Computed values

SrCu2O2 (I41/amd) by PBE => density ρ 5.41 g/cm³, ΔE vs. competing phases 0 meV atom⁻¹, cohesion energy 4.35 eV atom⁻¹ [observed: density 5.51 g/cm³ (single crystal, direct density measurement)]
double perovskite Ca3ReO6 by r²SCAN => density ρ 5.23 g/cm³, ΔE vs. competing phases 6 meV atom⁻¹, cohesion energy 5.84 eV atom⁻¹
RaNpO3 (Imma) by PBE => density ρ 9.63 g/cm³, cohesion energy 6.08 eV atom⁻¹, density of states at the Fermi energy 1.05 per eV per atom
Ba3SiO4I2 (P-1) by PBE => density ρ 4.60 g/cm³, ΔE vs. competing phases 16 meV atom⁻¹, cohesion energy 5.18 eV atom⁻¹
K3LiCr2O8 (P-3m1) by r²SCAN => density ρ 2.88 g/cm³, ΔE vs. competing phases 7 meV atom⁻¹, cohesion energy 4.56 eV atom⁻¹
Ho2LuAlS6 (R3) by r2SCAN+rVV10 => density ρ 5.39 g/cm³, ΔE vs. competing phases 85 meV atom⁻¹
BaIn2O4 (Fd-3m) by r²SCAN => density ρ 6.36 g/cm³, ΔE vs. competing phases 65 meV atom⁻¹, cohesion energy 4.71 eV atom⁻¹
LiPdGaF6 (P-31c) by r²SCAN => density ρ 4.83 g/cm³, ΔE vs. competing phases -7 meV atom⁻¹, cohesion energy 4.02 eV atom⁻¹
CuGeO3 (Pnma) by r²SCAN => density ρ 5.74 g/cm³, ΔE vs. competing phases 133 meV atom⁻¹, cohesion energy 4.52 eV atom⁻¹ [observed: CuGeO3 (Pmma): density 5.1 g/cm³ (300 K)]
TiIr2 (Pnma) by PBE => density ρ 16.16 g/cm³, ΔE vs. competing phases 57 meV atom⁻¹, cohesion energy 7.37 eV atom⁻¹, density of states at the Fermi energy 0.44 per eV per atom
BaF2·H2O (Imm2) by r2SCAN+rVV10 => density ρ 4.43 g/cm³, cohesion energy 4.52 eV atom⁻¹
NaLaFe4P4 (P4/mmm), spin polarization neglected by r2SCAN+rVV10 => density ρ 5.80 g/cm³, cohesion energy 4.56 eV atom⁻¹, density of states at the Fermi energy 0.45 per eV per atom
chalcopyrite AuInS2 by r²SCAN => density ρ 6.46 g/cm³, ΔE vs. competing phases 145 meV atom⁻¹, cohesion energy 3.32 eV atom⁻¹, density of states at the Fermi energy 0.01 per eV per atom
Sc2AlSi2 (Immm) by r²SCAN => density ρ 3.29 g/cm³, ΔE vs. competing phases 11 meV atom⁻¹, cohesion energy 4.92 eV atom⁻¹, density of states at the Fermi energy 0.47 per eV per atom
TlAgSr2O4 (Cmmm) by r²SCAN => density ρ 7.31 g/cm³, ΔE vs. competing phases 58 meV atom⁻¹, cohesion energy 4.25 eV atom⁻¹, density of states at the Fermi energy 0.03 per eV per atom
Mg2IrP (P63/mmc) by PBE => density ρ 6.81 g/cm³, ΔE vs. competing phases 52 meV atom⁻¹, cohesion energy 3.96 eV atom⁻¹, density of states at the Fermi energy 0.32 per eV per atom